We ran GGA-PBEsol on the (11-20) facet of In₄NP₃ [P3m1] (slab thickness = 8.0 Å) and found that its calculated band gap is 0.9 eV. We ran PET-OMat-S (machine-learned potential) on a neutral Ti monovacancy (VTi) in Fe₃Ti₂Zr [P4/mmm] (54-atom cell, chemical potentials of the pure elements) and found that its defect formation enthalpy ΔH_f is 3.9 eV. When a neutral Ir vacancy (next to 9 Ir and 3 Zn) in Ir3Zn [P-6m2] (36-atom cell) is calculated with GGA-PBEsol, the density of states N(E) averaged over approximately E_F ± 0.4 eV is 0.989 states/eV per atom. We ran r2SCAN-L on the (100) facet of AlAu₂Ca₂ [C2/c] (slab thickness = 14.8 Å) and found that its workfunction is 2.7 eV. When SrSn2Te3 [Pmc21] is calculated with HSE, the calculated E_g (direct) is 0.895 eV. We ran EAM (force field) on Ag₃Al₅ [P4/mmm] and found that its C44 is 35.72 GPa, its isotropic Poisson ratio (VRH) is 0.356, its longitudinal sound velocity v_l (polycrystalline) is 4.706 km/s, its transverse wave speed c_T in a polycrystalline solid is 2.228 km/s and its elastic Debye temperature θ_D is 291.8 K. When Sn at the Ga position (SnGa) (site 2 of 7) in ordered Ga₀.₈₇₅Al₀.₁₂₅As [P3m1] (1 in every 21 substituted) is calculated with AK13, the calculated largest energy gap near the Fermi level is 1.248 eV and the calculated occupied-unoccupied gap is 0.000 eV. We ran HSE on CaGeMg [P4/nmm] and found that its calculated largest energy gap near the Fermi level is 0.572 eV and its calculated occupied-unoccupied gap is 0.572 eV. We ran r²SCAN on Co at the Ni position (CoNi) (site 1 of 3) in GeNi₇ [P-6m2] (2.38% Co doping) and found that its lattice parameter a is 4.954 Å, its c-axis length is 4.073 Å, its mean dopant–neighbour distance over the 12 closest atoms is 2.476 Å and its ΔV_atom/V_atom is 0.078 %. We ran optB86b-vdW on Ca₂PdPtSn₄ [Amm2] and found that its density of states N(E) averaged over approximately E_F ± 0.4 eV is 0.356 states/eV per atom. We ran MS-PBEl on Ta substituting for Zr in Hf3Zr2Ge3 [P63/mcm] (1 in 8) and found that its density of states N(E) averaged over approximately E_F ± 0.4 eV is 0.489 states/eV per atom. When ZrAg5 [P4/mmm] is calculated with r²SCAN, the density of states N(E) averaged over approximately E_F ± 0.2 eV is 0.476 states/eV per atom.